Formula  Space group  Theory  Result
Cs₄Tl₂O  R-3m  r2SCAN, from the optical spectrum  intraband plasma energy ħω_p 0.70 eV
Sb₄TeSe₂  R-3m  r2SCAN+D4  elastic shear modulus 21 GPa; modulus of elasticity in tension 51 GPa